DFT results

monoclinic LiCu$_{7}$O$_{4}$ (P2/m) / DFT-PBEsol / effective mass of electrons: 1.96 m₀
rhombohedral Sn$_{3}$PO$_{4}$F$_{3}$ (R3) / DFT-PBEsol / effective mass of electrons: 0.86 m₀
tetragonal Al$_{3}$InN$_{4}$ (I4/mmm), ε_[001] = +1.2%, uniaxial / DFT-PBEsol (remark: doubtful: differences from other cells or methods may come from unequal k-meshes, smearings or other settings) / effective mass of electrons: 0.34 m₀
monoclinic Mg$_{2}$SiGeO$_{6}$ (Cm), +2.25% [010]/[100] shear strain / DFT (LDA) / effective mass of electrons: 0.37 m₀
monoclinic InGa$_{3}$Al$_{2}$N$_{6}$ (Cm), biaxial ε$_{∥}$ = -1%, (001) plane / DFT-PBEsol / effective mass of electrons: 0.20 m₀
trigonal K$_{3}$NaS$_{2}$O$_{8}$ (P-3m1), at 10 GPa / DFT-PBEsol / effective mass of electrons: 0.52 m₀
monoclinic Sn$_{2}$Ge$_{3}$SiN$_{8}$ (C2) / PBE+D3 / effective mass of electrons: 0.18 m₀
trigonal YGaN$_{2}$ (P3m1) / DFT-PBE / effective mass of electrons: 0.13 m₀
ScGaN2 (P-4m2), +4.5% uniaxial strain along [100], other dimensions held / GLLB-SC / effective mass of electrons: 0.29 m₀
trigonal YAl$_{3}$In$_{2}$N$_{6}$ (P3m1) / DFT-r2SCAN / effective mass of electrons: 0.51 m₀
orthorhombic Hf$_{3}$ZrO$_{8}$ (Pmm2), biaxial ε$_{∥}$ = +1.6%, (100) plane / rSCAN / effective mass of electrons: 1.29 m₀
monoclinic NiPS$_{3}$ (C2/m), biaxial ε$_{∥}$ = +1%, (001) plane / r²SCAN+rVV10 (remark: doubtful) / effective mass of electrons: 1.79 m₀
In2PAs (R3m) / revPBE+D3(BJ) (remark: doubtful: the gap is so narrow that the bands may be inverted) / effective mass of electrons: 0.03 m₀
rhombohedral CaSc$_{2}$SnO$_{6}$ (R-3) / DFT-PBE / effective mass of electrons: 0.66 m₀
monoclinic HfPtS$_{4}$ (P2/m), biaxial ε$_{∥}$ = +0.75%, (100) plane / r²SCAN+D3(BJ) / effective mass of electrons: 0.44 m₀
HfZr2O6 (I4/mmm), at 3 GPa / DFT-PBEsol / effective mass of electrons: 0.79 m₀
monoclinic Pb$_{7}$Bi$_{4}$Se$_{13}$ (C2/m), ε_[100] = +1%, uniaxial / DFT-PBEsol / effective mass of electrons: 0.14 m₀
hexagonal TiCO$_{4}$ (P6$_{3}$mc) / DFT-PBE / effective mass of electrons: 2.84 m₀
orthorhombic ZnCdSeTe (Pmm2), ε_[010] = +2%, uniaxial / DFT-PBEsol / effective mass of electrons: 0.06 m₀
Sc2YLuO6 (P3m1) / DFT-PBEsol / effective mass of electrons: 0.99 m₀
Li5TaSe5 (C2/m) / LAK (remark: doubtful) / effective mass of electrons: 0.44 m₀
monoclinic Sb$_{4}$S$_{3}$Se$_{3}$ (P2/m) / r²SCAN+rVV10 / effective mass of electrons: 0.19 m₀
hexagonal AgAlO$_{2}$ (P6$_{3}$/mmc) / DFT-PBE / effective mass of electrons: 0.50 m₀
tetragonal Cd$_{2}$ZnTe$_{3}$ (I-4m2), ε_[001] = -3%, uniaxial / DFT (LDA) / effective mass of electrons: 0.06 m₀